1. indium-doped rocksalt ZnO, dopant site fraction 8.33%, compensating cation-vacancy site fraction 4.17%, σ = 0, single SQS configuration, Zn$_{42}$In$_4$O$_{48}$: DFT (r2SCAN) (remark: not checked against measurements) lattice constant a 4.302 Å
2. layered hexagonal BeO doped with 4.17 cat% Zn, held flat, σ = 0, single SQS configuration, Be$_{46}$Zn$_2$O$_{48}$: DFT (LDA) (remark: not checked against measurements) lattice constant a 2.712 Å, lattice constant c 4.771 Å
3. polar orthorhombic (Pca21) HfO2 with Ba on 6.25% of the cation sites and Nb on 12.5% of the cation sites, stress-free, one quasi-random Hf26Nb4Ba2O64 cell: r2SCAN+rVV10 (remark: not checked against measurements) lattice constant a 5.271 Å, lattice constant b 5.061 Å, lattice constant c 5.070 Å
4. magnesium and hafnium co-doped AlN, hexagonal BN-like polymorph with planarity enforced, 8.33% and 8.33% of cation sites respectively, +2% biaxial strain relative to the wurtzite phase's (0001) plane, one Al$_{40}$Mg$_4$Hf$_4$N$_{48}$ SQS cell: DFT-PBEsol (remark: not checked against measurements) lattice constant a 3.243 Å, lattice constant c 4.368 Å
5. Ruddlesden–Popper (RP) compound Ba$_4$Ti$_3$O$_{10}$, (001) film strained biaxially by 0%, polar Fmm2 phase, ideal RP cell axes, a ≤ b: DFT-PBEsol (remark: not checked against measurements) lattice constant a 3.999 Å, lattice constant b 3.999 Å, lattice constant c 29.002 Å, volume per formula unit 231.85 Å³, mean bond angle at the anions that join octahedra 174.5 degrees
6. rocksalt-structured GaN with 25% of its cation sites taken by Mg and 8.33% by Mo, σ = 0, single SQS configuration, Ga$_{32}$Mg$_{12}$Mo$_4$N$_{48}$: r2SCAN+rVV10 (remark: not checked against measurements) lattice constant a 4.264 Å
7. rock salt AlN with As on 2.08% of the anion sites, supercell of Al$_{48}$N$_{47}$As, σ$_{ij}$ = 0 for all components: r2SCAN+rVV10 (remark: not checked against measurements) lattice constant a 4.067 Å
8. La-doped wurtzite Zn$_{0.67}$Mg$_{0.33}$O with La on 4.17% of cation sites and charge-compensating vacancies on 2.08% of cation sites, σ = 0, single SQS configuration, Zn$_{29}$Mg$_{16}$La$_2$O$_{48}$: DFT (r2SCAN) (remark: not checked against measurements) lattice constant a 3.292 Å, lattice constant c 5.139 Å
9. layered hexagonal ZnS doped with 25 cat% Mg, held flat, σ = 0, single SQS configuration, Zn$_{36}$Mg$_{12}$S$_{48}$: DFT (r2SCAN) (remark: not checked against measurements) lattice constant a 4.028 Å, lattice constant c 5.735 Å
10. wurtzite GaN alloyed with Li and Zr at 8.33% and 16.7% of the cation sites, respectively, σ = 0, single SQS configuration, Ga$_{36}$Zr$_8$Li$_4$N$_{48}$: hybrid DFT (HSE06) (remark: not checked against measurements) lattice constant a 3.273 Å, lattice constant c 5.185 Å
11. cation-codoped polar orthorhombic HfO$_2$ containing Mg (6.25% of cation sites) and Mo (6.25% of cation sites), σ = 0, single SQS configuration, Hf$_{28}$Mg$_2$Mo$_2$O$_{64}$: DFT (r2SCAN) (remark: not checked against measurements) lattice constant a 5.246 Å, lattice constant b 5.009 Å, lattice constant c 5.049 Å
12. polar orthorhombic (Pca21) ZrO2 with Gd on 12.5% of the cation sites and compensating vacancies on 3.12% of the O sites, (001) film at +2% biaxial strain, one quasi-random Zr28Gd4O62 cell: DFT-PBEsol (remark: not checked against measurements; a more distorted form of the stress-free polar phase is lower) lattice constant a 5.384 Å, lattice constant b 5.201 Å, lattice constant c 5.086 Å